Calculated properties

When CrWB₆ in R3m is calculated with r2SCAN, the atomic volume is 8.6 Å^3/atom.